At the r2SCAN shifted to the HSE06 gap level, Na7Al(CO3)2(HCO3)2F4 [P-1] shows an onset of direct absorption at 1 per μm of 7.96 eV, a computed onset above band gap of 0.95 eV, an onset of direct absorption at 10 per μm of 8.58 eV, a direct absorption at 589 nm of 0.00 per μm and an efficiency of an ideal solar cell 0.5 μm thick by direct absorption of 0.0 %.
According to r2SCAN shifted to the HSE06 gap, Na2Lu(CO3)2F [C2/c] has an onset of direct absorption at 1 per μm of 6.96 eV, a computed onset above band gap of 0.14 eV, an onset of direct absorption at 10 per μm of 8.26 eV, a direct absorption at 589 nm of 0.00 per μm and an efficiency of an ideal solar cell 0.5 μm thick by direct absorption of 0.0 %.
According to r2SCAN shifted to the HSE06 gap, triclinic KMgH9C2O10 [P-1] has an onset of direct absorption at 1 per μm of 7.85 eV, a computed onset above band gap of 0.82 eV, an onset of direct absorption at 10 per μm of 8.61 eV, a direct absorption at 589 nm of 0.00 per μm and an efficiency of an ideal solar cell 0.5 μm thick by direct absorption of 0.0 %.
At the r2SCAN+rVV10 shifted to the HSE06 gap level, monoclinic C13H19ClO4 [P2_1] shows an onset of direct absorption at 1 per μm of 5.81 eV, a computed onset above band gap of 0.01 eV, an onset of direct absorption at 10 per μm of 6.13 eV, a direct absorption at 589 nm of 0.00 per μm and an efficiency of an ideal solar cell 0.5 μm thick by direct absorption of 0.0 %.
At the r2SCAN+U shifted to the HSE06 gap level, Y4U2O11 [C2] shows an onset of direct absorption at 1 per μm of 3.17 eV, a computed onset above band gap of 0.12 eV, an onset of direct absorption at 10 per μm of 4.84 eV, a direct absorption at 589 nm of 0.00 per μm and an efficiency of an ideal solar cell 0.5 μm thick by direct absorption of 2.9 %.
At the r2SCAN+rVV10 shifted to the HSE06 gap level, orthorhombic C3H6KO7P [P2_12_12_1] shows an onset of direct absorption at 1 per μm of 6.80 eV, a computed onset above band gap of 0.09 eV, an onset of direct absorption at 10 per μm of 8.21 eV, a direct absorption at 589 nm of 0.00 per μm and an efficiency of an ideal solar cell 0.5 μm thick by direct absorption of 0.0 %.
According to r2SCAN shifted to the HSE06 gap, tetragonal Ba4ZrTi3O12 [I4mm] has an onset of direct absorption at 1 per μm of 3.90 eV, a computed onset above band gap of 0.36 eV, an onset of direct absorption at 10 per μm of 4.32 eV, a direct absorption at 589 nm of 0.00 per μm and an efficiency of an ideal solar cell 0.5 μm thick by direct absorption of 0.1 %.
According to r2SCAN+U+rVV10 shifted to the HSE06 gap, lishizhenite (ZnFe2(SO4)4·14H2O) has an onset of direct absorption at 1 per μm of 3.83 eV, a computed onset above band gap of 0.07 eV, an onset of direct absorption at 10 per μm of 4.14 eV, a direct absorption at 589 nm of 0.00 per μm and an efficiency of an ideal solar cell 0.5 μm thick by direct absorption of 0.2 %.
At the r2SCAN shifted to the HSE06 gap level, tetragonal SrGeN2 [I-42d] shows an onset of direct absorption at 1 per μm of 3.99 eV, a computed onset above band gap of 0.08 eV, an onset of direct absorption at 10 per μm of 5.02 eV, a direct absorption at 589 nm of 0.00 per μm and an efficiency of an ideal solar cell 0.5 μm thick by direct absorption of 0.0 %.
At the r2SCAN+rVV10 shifted to the HSE06 gap level, hexagonal CsErS2 [P6_3/mmc] (remark: 4f levels left out) shows an onset of direct absorption at 1 per μm of 3.82 eV, a computed onset above band gap of 0.74 eV, an onset of direct absorption at 10 per μm of 3.96 eV, a direct absorption at 589 nm of 0.00 per μm and an efficiency of an ideal solar cell 0.5 μm thick by direct absorption of 0.2 %.
At the r2SCAN shifted to the HSE06 gap level, orthorhombic NaTmGeO4 [Pnma] (remark: 4f levels left out) shows an onset of direct absorption at 1 per μm of 5.73 eV, a computed onset above band gap of 0.18 eV, an onset of direct absorption at 10 per μm of 6.53 eV, a direct absorption at 589 nm of 0.00 per μm and an efficiency of an ideal solar cell 0.5 μm thick by direct absorption of 0.0 %.
At the r2SCAN+U+rVV10 shifted to the HSE06 gap level, monoclinic CsMgVCl6 [C2] shows an onset of direct absorption at 1 per μm of 3.10 eV, a computed onset above band gap of 0.09 eV, an onset of direct absorption at 10 per μm of 4.60 eV, a direct absorption at 589 nm of 0.00 per μm and an efficiency of an ideal solar cell 0.5 μm thick by direct absorption of 1.2 %.
According to r2SCAN shifted to the HSE06 gap, triclinic NaTlP2O7 [P-1] has an onset of direct absorption at 1 per μm of 4.19 eV, a computed onset above band gap of 0.64 eV, an onset of direct absorption at 10 per μm of 4.90 eV, a direct absorption at 589 nm of 0.00 per μm and an efficiency of an ideal solar cell 0.5 μm thick by direct absorption of 0.0 %.
According to r2SCAN shifted to the HSE06 gap, trigonal CaSiTeO6 [P-31c] has an onset of direct absorption at 1 per μm of 5.85 eV, a computed onset above band gap of 0.34 eV, an onset of direct absorption at 10 per μm of 6.24 eV, a direct absorption at 589 nm of 0.00 per μm and an efficiency of an ideal solar cell 0.5 μm thick by direct absorption of 0.0 %.
According to r2SCAN+U shifted to the HSE06 gap, trigonal YbCrTeO6 [P-31c] has an onset of direct absorption at 1 per μm of 3.61 eV, a computed onset above band gap of 0.02 eV, an onset of direct absorption at 10 per μm of 3.63 eV, a direct absorption at 589 nm of 0.00 per μm and an efficiency of an ideal solar cell 0.5 μm thick by direct absorption of 0.8 %.
According to r2SCAN+U shifted to the HSE06 gap, LaCeAl2O6 [R32] has an onset of direct absorption at 1 per μm of 4.48 eV, a computed onset above band gap of 0.89 eV, an onset of direct absorption at 10 per μm of 6.56 eV, a direct absorption at 589 nm of 0.00 per μm and an efficiency of an ideal solar cell 0.5 μm thick by direct absorption of 0.3 %.